Calculated properties

When an O atom (in C3H9OSi; bonded to Si, and to Si of the surface) of reacted SiMe3(OMe) (split into C3H9OSi (on Si) and CH3 (on Si)) on clean Si(100)-p(2×2) surface with asymmetric dimers (at a coverage of 0.85/nm²) is calculated with PBEsol ΔSCF on r2SCAN+rVV10 geometries (remark: its lab check passed, but had no case like this; other products may be lower), the O 1s core-level binding energy (CLBE, from the surface's pre-adsorption vacuum level, aligned to one measured peak) is 536.36 eV. We ran r2SCAN ΔSCF on r2SCAN+rVV10 geometries on a surface O atom (bonded to 3 Zr, and to Si of the adsorbate; 0.8 Å below the adsorbate-free surface's top heavy atom) beside reacted SiHCl3 (split into Cl2HSi (on O and Zr) and Cl (on Zr)) on hydroxylated monoclinic ZrO$_2$($\bar{1}$11) surface (4.5 bridging OH/nm²) (at a coverage of 0.75/nm²) (remark: its lab check passed, but had no case like this; other products may be lower) and found that its O 1s core-level binding energy (CLBE, from the surface's pre-adsorption vacuum level, aligned to one measured peak) is 535.34 eV, its O 1s core-level shift with respect to the substrate line is 0.68 eV, its O 1s CLS in the initial-state approximation, relative to the substrate peak is 0.35 eV and its screening component of the substrate-referenced oxygen 1s binding-energy shift is 0.33 eV. When a surface O atom (bonded to Ru, and to B of the adsorbate; 0.9 Å above the adsorbate-free surface's top heavy atom) beside reacted BH3 (split into BH2 (on O and Ru) and H (on Ru)) on Ru(0001) slab with an ordered (2×2) overlayer of O adatoms in threefold hcp positions (¼ monolayer) (at a coverage of 0.99/nm²) is calculated with PBEsol ΔSCF on r2SCAN+rVV10 geometries (remark: its lab check passed, but had no case like this; other products may be lower), the oxygen 1s electron binding energy below the Fermi level after calibration against a single experimental peak is 529.58 eV. We ran LAK ΔSCF on r2SCAN geometries on the mean line of the regular O atoms 3 to 5.5 Å from the metal in the amorphous HfO2 in a stack of TiN(001)/amorphous HfO$_2$/TiN(001) (remark: one small model of the interface; the stack has a lower, rebuilt form; the oxide's binding energies are probably too high) and found that its O 1s CEBE (zero at E$_F$, scale calibrated to one measured line) is 531.43 eV.